Cu on Ga's site with added H near the interface of amorphous Al2O3 on amorphous InGaZnO4, 1.9 Å into the amorphous InGaZnO4 from interface 1 | r2SCAN (remark: one site in one model; an unsure charge correction; includes a wider rearrangement of the stack; not checked against measurements) | binding energy (positive if bound) relative to interstitial H 4.7 Å into the amorphous InGaZnO4 (Fermi level at the CBM of amorphous InGaZnO4): 0.23 eV